Simulation summary

a HfSSe (S-Hf-Se from the bottom) on HfS2 bilayer sliding from AbC AcB to AbC BaC stacking (stacking order: bottom → top, anions: uppercase, in-plane lattices: strained to match) was studied in rev-vdW-DF2 (remark: not checked against measurements; sensitive to the choice of valence shells), where its interlayer binding energy in AbC BaC stacking equals 17.77 meV Å⁻², its sliding barrier out of AbC BaC stacking equals 12.50 meV per unit cell, its area-normalised sliding barrier from the AbC BaC stacking equals 1.086 meV Å⁻², its sliding barrier out of AbC AcB stacking equals 11.14 meV per unit cell and its ideal interlayer shear strength for sliding from AbC BaC stacking equals 254 MPa.
Within PBEsol + harmonic transition-state theory on rescaled r2SCAN geometries and vibrations, B hopping between interstitial positions in TaN (No. 189) (B on the N site with that atom kicked out in the ground state, along the fastest diffusion direction, [001], B2H6 and H2 at 1 bar each, assuming a dilute solution and no compound formation) (remark: not checked against measurements; one saddle of the network is mostly a move of host atoms, with an assumed prefactor) is found to have a log10 P (permeability in atoms/m/s, T = 100 °C) of -55.4, a log10 P (permeability in atoms/m/s, T = 400 °C) of -18.3 and a log10 P (permeability in atoms/m/s, T = 800 °C) of -0.9.
Within r2SCAN+rVV10//rev-vdW-DF2, the reaction 7 AlH3(N(CH3)3)(g) + ZrF4(g) → ZrAl3(s) + 4 AlH2F(g) + 7 N(CH3)3(g) + 13/2 H2(g) (remark: this method missed its lab check, putting depositions too far uphill) is found to have a ΔEel for the reaction of 3.38 eV, a ΔG at 200 °C with each gas at 1 bar of -3.07 eV, a ΔG at 300 °C with each gas at 1 bar of -4.29 eV and a ΔG at 400 °C with each gas at 1 bar of -5.51 eV.
Within r2SCAN+rVV10, wurtzite-type ZnO with cadmium substituted on 8.33% of the cation sites ((0001) film, -2% biaxial strain, one Zn44Cd4O48 SQS, lowest-barrier unconstrained switching path found, 48 f.u.) (remark: not checked against measurements) is found to have an energy barrier to polarisation reversal, ΔEb of 73.2 meV per formula unit.